[mBEEF] wurtzite CdS (P63mc, No. 186), uniaxial strain ∥ [1-100]: +0.5%: average electron effective mass = 0.18 m_e [lab value: unstrained CdS (P63mc): electron mass = 0.2 m_e (300 K)]